Simulation summary

Formula; Case; Functional; Remark; Result
bare, unpassivated (0001) surface of the α polymorph of Al2O3; "surface Al atom (bonded to 3 O, and to Cl of the adsorbate; 0.4 Å above the adsorbate-free surface's top heavy atom; one of 3 alike) beside intact adsorbed GaCl3, surface concentration Γ = 0.73 nm⁻²"; HSE06 ΔSCF on r2SCAN+rVV10 geometries; "its lab check passed, but had no case like this; its calibration, in a metal, may not carry over"; Al 2p3/2 binding energy (referenced to the vacuum level of the adsorbate-free surface, calibrated to one measured line) 79.05 eV
β-Si3N4(0001) with 6.0 OH and 6.0 NH per nm²; Al atom (bonded to O and 2 C, and to O of the surface) of intact adsorbed AlMe2(OiPr), coverage 0.67 per nm²; r2SCAN ΔSCF on r2SCAN+rVV10 geometries; "its lab check passed, but had no case like this; the surface is metastable, as it has a lower form; its calibration, in a metal, may not carry over"; Al 2p3/2 binding energy (referenced to the vacuum level of the adsorbate-free surface, calibrated to one measured line) 78.58 eV
bare Cu(111); Al atom (bonded to 4 Cl) of intact adsorbed Al2Cl6, coverage 1.14 per nm²; RPBE ΔSCF on r2SCAN+rVV10 geometries; "its lab check passed, but had no case like this; partly dissociated, with a bond stretched by over 18%; its calibration, in a metal, may not carry over; at best metastable, as a reacted form is lower"; Al 2p3/2 BE (vs. EF, one-point calibration to experiment) 75.19 eV
bare AlN(10-10); "surface Al atom (bonded to 3 N, and to Co of the adsorbate; 0.1 Å above the adsorbate-free surface's top heavy atom) beside reacted dicobalt hexacarbonyl tert-butylacetylene (rearranged), coverage 0.59 per nm²"; r2SCAN ΔSCF on r2SCAN+rVV10 geometries; "its lab check passed, but had no case like this; its calibration, in a metal, may not carry over; other products may be lower"; Al 2p3/2 binding energy (referenced to the vacuum level of the adsorbate-free surface, calibrated to one measured line) 78.54 eV
hydroxylated wurtzite ZnO(0001), with 5.6 bridging OH per nm²; "Al atom (in AlCl2; bonded to 2 Cl, and to 2 O of the surface) of reacted AlCl3 (split into AlCl2 (on O and Zn) and Cl (on Zn)), coverage 0.92 per nm²"; HSE06 ΔSCF on r2SCAN+rVV10 geometries; "its lab check passed, but had no case like this; the slab has an unscreened polarization field; the slab's own field lowers the top's lines by roughly 0.2 eV against the substrate's; its calibration, in a metal, may not carry over; other products may be lower"; Al 2p3/2 binding energy (referenced to the vacuum level of the adsorbate-free surface, calibrated to one measured line) 77.85 eV
clean (111)-oriented Cu2O surface; "Al atom (in CH3AlCl; bonded to C and Cl, and to 2 O of the surface) of reacted AlMe2Cl (split into CH3AlCl (on Cu and O) and CH3O (with O from the slab, with no bond to the surface)), surface concentration Γ = 0.81 nm⁻²"; HSE06 ΔSCF on r2SCAN+rVV10 geometries; "its lab check passed, but had no case like this; another termination may be more stable; the surface is metastable, as it has a lower form; its calibration, in a metal, may not carry over; other products may be lower"; Al 2p3/2 binding energy (referenced to the vacuum level of the adsorbate-free surface, calibrated to one measured line) 79.41 eV
hydroxylated monoclinic HfO2(-111), with 2.3 terminal OH and 2.3 bridging OH per nm²; Al atom (bonded to H and 2 C, and to 2 O of the surface) of intact adsorbed AlHMe2, coverage 0.76 per nm²; r2SCAN ΔSCF on r2SCAN+rVV10 geometries; "its lab check passed, but had no case like this; its calibration, in a metal, may not carry over; a bond of the surface opens"; Al 2p3/2 binding energy (referenced to the vacuum level of the adsorbate-free surface, calibrated to one measured line) 78.15 eV
W(110) (clean surface); Al atom (bonded to O and 2 C, and to 2 W of the surface) of intact adsorbed AlMe2(OiPr), surface concentration Γ = 0.88 nm⁻²; RPBE ΔSCF on r2SCAN+rVV10 geometries; "its lab check passed, but had no case like this; its calibration, in a metal, may not carry over; at best metastable, as a reacted form is lower"; Al 2p3/2 BE (vs. EF, one-point calibration to experiment) 72.76 eV
hexagonal La2O3(0001) hydroxylated to 10.0 OH groups/nm²; "Al atom (in CH3AlCl; bonded to C and Cl, and to 2 O of the surface) of the adsorbed product of the step O-H* + AlMe2Cl → O-AlMeCl* + CH4, surface concentration Γ = 0.83 nm⁻²"; HSE06 ΔSCF on r2SCAN+rVV10 geometries; "its lab check passed, but had no case like this; one of several forms of this termination; the surface is metastable, as it has a lower form; its calibration, in a metal, may not carry over; the product may have lower forms; a little less sure, as it converged slowly"; Al 2p3/2 binding energy (referenced to the vacuum level of the adsorbate-free surface, calibrated to one measured line) 77.15 eV
Al(111) (clean surface); "surface Al atom (bonded to 9 Al, and to Al of the adsorbate; level with the adsorbate-free surface's top heavy atom; one of 2 alike) beside the adsorbed product of the step AlMe2(OiPr) → AlMe(OiPr)* + Me*, surface concentration Γ = 0.91 nm⁻²"; RPBE ΔSCF on r2SCAN+rVV10 geometries; "its lab check passed, but had no case like this; the product may have lower forms"; "Al 2p3/2 BE (vs. EF, one-point calibration to experiment) 72.45 eV; binding energy offset of the aluminum 2p3/2 photoemission peak from the substrate's own peak -0.20 eV"
α-quartz SiO2(0001) with 9.7 geminal silanols per nm²; "Al atom (in C6H20AlN3; bonded to 3 N, and to O of the surface) of reacted Al(NMe2)3 (turned into C6H20AlN3 (with H2 from the slab, on O)), coverage 0.70 per nm²"; PBEsol ΔSCF on r2SCAN+rVV10 geometries; "its lab check passed, but had no case like this; its calibration, in a metal, may not carry over; other products may be lower"; Al 2p3/2 binding energy (referenced to the vacuum level of the adsorbate-free surface, calibrated to one measured line) 80.00 eV